{"compound": "OH-terminated α-Al2O3(1-102) with terminal and bridging OH densities of 4.1 and 4.1 nm⁻², respectively", "system": "surface Al atom (bonded to 5 O, and to O of the adsorbate; 1.6 Å below the adsorbate-free surface's top heavy atom) beside intact adsorbed acetylacetone (enol), coverage 0.82 per nm²", "method": "r2SCAN ΔSCF on r2SCAN+rVV10 geometries", "remark": "at best metastable, as a reacted form is lower", "Al 2p3/2 core-level shift with respect to the substrate line [eV]": 0.10, "Al 2p3/2 core-level shift excluding final-state screening, relative to the same line of the substrate [eV]": 0.00, "final-state relaxation term in BE(Al 2p3/2) − BE(substrate Al 2p3/2) [eV]": 0.10}
{"compound": "Ru(0001), with a full layer of H in fcc hollows", "system": "Al atom (bonded to 3 N, and to Ru of the surface) of intact adsorbed Al(NMe2)3, coverage 0.99 per nm²", "method": "r2SCAN ΔSCF on r2SCAN+rVV10 geometries", "remark": "not checked against measurements; a bond of the surface opens", "core-level Al 2p3/2 binding-energy shift (relative to Al bonded to 3 N in gaseous Al(NMe2)3, after adding the adsorbate-free surface's work function) [eV]": -0.86, "initial-state part of the Al 2p3/2 shift (relative to Al bonded to 3 N in gaseous Al(NMe2)3, after adding the adsorbate-free surface's work function) [eV]": 1.39, "final-state (screening) part of the Al 2p3/2 shift (relative to Al bonded to 3 N in gaseous Al(NMe2)3, after adding the adsorbate-free surface's work function) [eV]": -2.25}
{"compound": "hexagonal La2O3(0001) hydroxylated to 10.0 OH groups/nm²", "system": "Al atom (in C2H6AlO; bonded to O and C, and to 2 O of the surface) of the adsorbed product of the step O-AlEt2* + H2O → O-AlEt(OH)* + C2H6 (earlier: AlEt3 monomer binds at O-H and loses Et as C2H6), coverage 0.83 per nm²", "method": "PBEsol ΔSCF on r2SCAN+rVV10 geometries", "remark": "not checked against measurements; one of several forms of this termination; the surface is metastable, as it has a lower form; the product may have lower forms; a little less sure, as it converged slowly", "Al 2p3/2 BE shift vs. Al bonded to 3 C in AlEt3(g) [eV]": -2.08}
{"compound": "clean Mo(110)", "system": "Al atom (bonded to 3 H and N, and to 3 Mo of the surface) of intact adsorbed AlH3(NMe3), coverage 0.89 per nm²", "method": "r2SCAN ΔSCF on r2SCAN+rVV10 geometries", "remark": "not checked against measurements; at best metastable, as a reacted form is lower", "core-level Al 2p3/2 binding-energy shift (relative to Al bonded to 3 H and N in gaseous AlH3(NMe3), after adding the adsorbate-free surface's work function) [eV]": -0.64, "initial-state part of the Al 2p3/2 shift (relative to Al bonded to 3 H and N in gaseous AlH3(NMe3), after adding the adsorbate-free surface's work function) [eV]": 2.34, "final-state (screening) part of the Al 2p3/2 shift (relative to Al bonded to 3 H and N in gaseous AlH3(NMe3), after adding the adsorbate-free surface's work function) [eV]": -2.98}
{"compound": "clean AlN(10-10) surface", "system": "surface Al atom (bonded to 3 N, and to C of the adsorbate; level with the adsorbate-free surface's top heavy atom) beside intact adsorbed CF2, coverage 1.08 per nm²", "method": "r2SCAN ΔSCF on r2SCAN+rVV10 geometries", "remark": "its lab check passed, but had no case like this; at best metastable, as a reacted form is lower", "Al 2p3/2 core-level shift with respect to the substrate line [eV]": -0.02, "Al 2p3/2 core-level shift excluding final-state screening, relative to the same line of the substrate [eV]": -0.13, "final-state relaxation term in BE(Al 2p3/2) − BE(substrate Al 2p3/2) [eV]": 0.11}
{"compound": "low quartz SiO2(10-10) with 7.6 vicinal hydroxyls per nm²", "system": "Al atom (bonded to 3 C, and to O of the surface) of intact adsorbed AlMe3, coverage 0.76 per nm²", "method": "r2SCAN ΔSCF on r2SCAN+rVV10 geometries", "remark": "not checked against measurements", "aluminum 2p3/2 core-electron binding energy shift (ΔCEBE) from Al bonded to 3 C in an isolated Al(CH₃)₃ molecule [eV]": -1.35, "initial-state part of the Al 2p3/2 shift relative to Al bonded to 3 C in gaseous AlMe3 [eV]": -0.46, "final-state (screening) contribution to the Al 2p3/2 core-level shift relative to Al bonded to 3 C in gaseous AlMe3 [eV]": -0.89}
{"compound": "Ge(100)-(2×1), with one H on each dimer atom", "system": "Al atom (in C2H6Al; bonded to 2 C, and to Ge of the surface) of the adsorbed product of the step Ge-H* + AlMe3 → Ge-AlMe2* + CH4, coverage 0.78 per nm²", "method": "PBEsol ΔSCF on r2SCAN+rVV10 geometries", "remark": "not checked against measurements; the product may have lower forms", "aluminum 2p3/2 core-electron binding energy shift (ΔCEBE) from Al bonded to 3 C in an isolated Al(CH₃)₃ molecule [eV]": -1.37}
{"compound": "clean (101) face of TiO2 in the anatase structure", "system": "Al atom (bonded to O and 2 C, and to O of the surface) of intact adsorbed AlMe2(OiPr), coverage 0.86 per nm²", "method": "PBEsol ΔSCF on r2SCAN+rVV10 geometries", "remark": "not checked against measurements", "Al 2p3/2 binding energy shift vs. gaseous dimethylaluminum isopropoxide (reference Al bonded to O and 2 C) [eV]": -1.08}
{"compound": "amorphous Ta2O5 with 4.7 OH groups/nm²", "system": "Al atom (in C4H10AlO; bonded to O and C, and to 2 O of the surface) of the adsorbed product of the step O-H* + AlMe2(OiPr) → O-AlMe(OiPr)* + CH4, coverage 0.79 per nm²", "method": "PBEsol ΔSCF on r2SCAN+rVV10 geometries", "remark": "not checked against measurements; one small patch, and a learned potential made the glass; the surface is metastable, as it has a lower form; the product may have lower forms", "Al 2p3/2 binding energy shift vs. gaseous dimethylaluminum isopropoxide (reference Al bonded to O and 2 C) [eV]": -1.32}
{"compound": "clean W(110)", "system": "Al atom (in C4H10AlO; bonded to O and C, and to 2 W of the surface) of the adsorbed product of the step AlMe2(OiPr) → AlMe(OiPr)* + Me*, coverage 0.88 per nm²", "method": "RPBE ΔSCF on r2SCAN+rVV10 geometries", "remark": "not checked against measurements; the product may have lower forms", "core-level Al 2p3/2 binding-energy shift (relative to Al bonded to O and 2 C in gaseous AlMe2(OiPr), after adding the adsorbate-free surface's work function) [eV]": -1.93}
{"compound": "clean Co(0001)", "system": "Al atom (bonded to 3 Cl, and to Co of the surface) of intact adsorbed AlCl3, coverage 1.19 per nm²", "method": "RPBE ΔSCF on r2SCAN+rVV10 geometries", "remark": "not checked against measurements; at best metastable, as a reacted form is lower", "work-function-corrected Al 2p3/2 binding energy shift vs. Al with 3 bonded Cl neighbours in AlCl3 vapour (Φ of the adsorbate-free surface added) [eV]": -3.81}